Simulation summary

r2SCAN with HSE06 band edges gives a P_{O} center in monoclinic HfO₂ (P2₁/c) (on the 4e site with 3 Hf + 1 O neighbours at a mean 2.19 Å) (remark: the host's gap may be too narrow; this method missed its lab check) a transition level above valence band (+3/+1) of 2.76 eV, a transition level below conduction band (+3/+1) of 2.92 eV, a transition level above valence band (+1/-1) of 3.38 eV and a transition level below conduction band (+1/-1) of 2.31 eV. HISS gives a V_{O} center in monoclinic ZrO₂ (P2₁/c) (on the O site with 4 Zr neighbours at a mean 2.21 Å, net spin 0 μB at charge 0 and 1 μB at charge -1) (remark: this method missed its lab check) a transition level above valence band (0/-1) of 5.74 eV and a transition level below conduction band (0/-1) of 0.40 eV. r2SCAN+rVV10 + SOC predicts that tin substituting for selenium in a free-standing black-phosphorus-like puckered SnSe monolayer (remark: an unsure charge correction; such values missed their lab check) has a transition level above valence band (+2/0) of 0.10 eV, a transition level below conduction band (+2/0) of 1.20 eV and a transition level relative to the vacuum level (+2/0) of -4.55 eV. r2SCAN predicts that a Tc_{Si} center in β-Si₃N₄ (in its lowest form at each charge) (remark: not checked against measurements) has a transition level above valence band (+1/0) of 1.30 eV, a pressure coefficient of the transition level's height above the valence band (+1/0) of 5 meV/GPa and a pressure coefficient of the transition level's depth below the conduction band (+1/0) of 9 meV/GPa.